First-principles data

rhombohedral Hf3O in R-3c was studied in the RPA on formation and cohesion (on r²SCAN's orbitals), where its formation energy by the RPA equals -1.41 eV per atom and its cohesive energy by the RPA equals 6.79 eV per atom.